Crystal & Symmetry & Case & Theory & Remark & Change in relaxed work of separation per Ru atom (bulk-to-surface segregation energy, negative if embrittling) [eV] & Relative change in relaxed work of separation with respect to the pure crystal [%] \\
\hline
Co & P6_3/mmc, #194 & decohesion at a (0001) layer of ruthenium atoms substituting for cobalt, Ru coverage 4.78 atoms nm⁻² or 1 per 4 primitive 1×1 cells, no net cell charge, cleavage through a 1.98 Å interlayer gap & DFT-PBEsol & this method missed its lab check & -0.03 & -0.5 \\